## AlPtSm (#62)
DFT-r2SCAN results
electrons per atom (filled shells, Sm 5d): 2.2
band centre from the Fermi level (filled shells, Sm 5d): -2.78 eV
electrons per atom (filled shells, Pt 5d): 9.0
band centre from the Fermi level (filled shells, Pt 5d): -3.92 eV
electrons per atom (filled shells, Al 3p): 2.2
band centre from the Fermi level (filled shells, Al 3p): -3.02 eV

## C11H9FN2O3 (#2)
r²SCAN+rVV10 results
nearest neighbours (H–O): 1.01 Å
nearest neighbours (C–H): 1.08 Å
nearest neighbours (C–O): 1.23 Å
nearest neighbours (C–N): 1.30 Å
nearest neighbours (C–F): 1.35 Å
nearest neighbours (C–C): 1.38 Å

## Nb3O10Sr2Tl (#123)
DFT-r2SCAN results
electron density of states mass: 0.89 m_e
effective density of conduction states at 300 K: 2.1e+19 per cm³
distance to the next conduction band: 0.49 eV
hole mass: 2.3 m_e
hole density of states mass: 4.8 m_e
effective density of valence states at 300 K: 2.6e+20 per cm³

## Zr6CO (R32)
DFT-r2SCAN results
mean interband ε2 from 800 to 2500 nm: 37

## Ba6H26Mg7 (#71)
DFT-r2SCAN results
bulk over shear modulus: 1.45
longitudinal sound speed: 4.80 km/s
transverse sound speed: 2.88 km/s
mean sound speed: 3.19 km/s
Debye temperature: 402 K
minimum lattice thermal conductivity: 1.1 W/(m K)

## B2NdOs2 (#70)
DFT-r2SCAN results
states at the Fermi level per eV per atom of its element (Nd 5d): 0.21
states at the Fermi level per eV per atom of its element (Os 5d): 0.57
states at the Fermi level per eV per atom of its element (B 2p): 0.11

## Bi2Pd3Sb2 (#12)
DFT-r2SCAN results
electrons per atom (filled shells, Pd 4d): 9.3
band centre from the Fermi level (filled shells, Pd 4d): -3.26 eV
electrons per atom (filled shells, Bi 6s): 1.9
band centre from the Fermi level (filled shells, Bi 6s): -10.90 eV
electrons per atom (filled shells, Bi 6p): 3.0
band centre from the Fermi level (filled shells, Bi 6p): -3.17 eV

## CaSn5Sr2 (#63), Mössbauer signal from 119Sn nuclei
DFT-r2SCAN results
mean isomer shift against CaSnO3 or SnO2: 2.25 mm/s